Calculated properties

When W₁₁Al₄ (010) (P1̄, triclinic) is calculated with r²SCAN, the surface energy is 2.97 J/m².

We ran r²SCAN on PrAsO₃ (101̄) (P2₁/m, monoclinic) and found that its surface energy is 0.56 J/m².

When Co₂AuTe₄ (101) (C2/m, monoclinic) (treated as non-magnetic) is calculated with r2SCAN+rVV10, the surface energy is 0.49 J/m².

We ran r2SCAN+rVV10 on orthorhombic LaYO₃ (001) and found that its surface energy is 1.35 J/m².

We ran r²SCAN on the (01-1) surface of Lu17MnAl6O36 (P1) and found that its surface energy is 1.69 J/m².

When Ba₂GaN (001) (Cmcm, orthorhombic) is calculated with r²SCAN (remark: perhaps lowered by a distortion), the surface energy is 0.17 J/m².

We ran r²SCAN on Sb₃AsTe₆ (205̄) (P2₁/m, monoclinic) (remark: may be polar) and found that its surface energy is 0.09 J/m².

We ran r²SCAN on the (010) surface of MoRu3P2 (Pmc21) and found that its surface energy is 2.15 J/m².

When the (01-13) surface of AlGeP (P3m1) is calculated with r2SCAN+rVV10 (remark: may be polar), the surface energy is 1.26 J/m².

We ran r²SCAN on K₃InP₂ (010) (Ibam, orthorhombic) and found that its surface energy is 0.23 J/m².

When Ti₂WGa (311) (Fm3̄m, cubic) is calculated with r²SCAN, the surface energy is 2.46 J/m².

We ran r²SCAN on NaCa₂₃Sn₄O₃₂ (001) (Cmmm, orthorhombic) and found that its surface energy is 0.78 J/m².

We ran r²SCAN on ScPtCd (010) (Cmcm, orthorhombic) and found that its surface energy is 1.21 J/m².

We ran r²SCAN on the (11-22) surface of hexagonal ZrO (P-62m) and found that its surface energy is 1.77 J/m².

We ran r²SCAN on C54 TiGe₂ (001) (Fddd, orthorhombic) and found that its surface energy is 1.64 J/m².

We ran r2SCAN+rVV10 on zircon-type PrVO₄ (100) and found that its surface energy is 0.72 J/m².

When HfMoAl (011) (Imma, orthorhombic) is calculated with r²SCAN, the surface energy is 2.37 J/m².

We ran r2SCAN+rVV10 on Zr₅Ga₂C₃ (0001) (R3̄m, rhombohedral) and found that its surface energy is 2.20 J/m².

We ran r²SCAN on CsCl-type LaTl (221) (Pm3̄m, cubic) and found that its surface energy is 0.81 J/m².

When La₂MgNi₂ (221) (P4/mbm, tetragonal) (treated as non-magnetic) is calculated with r²SCAN, the surface energy is 0.99 J/m².

When Er₂CuAl (111) (Fm3̄m, cubic) is calculated with r2SCAN+rVV10, the surface energy is 1.41 J/m².

We ran r²SCAN on Ir₂Ga₅ (201̄) (C2/c, monoclinic) and found that its surface energy is 1.01 J/m².

We ran r2SCAN+rVV10 on the (10-1) surface of TlIn5Se7 (P21/m) and found that its surface energy is 0.47 J/m².

We ran r2SCAN+rVV10 on the (0001) surface of Zr2O (P312) and found that its surface energy is 1.92 J/m².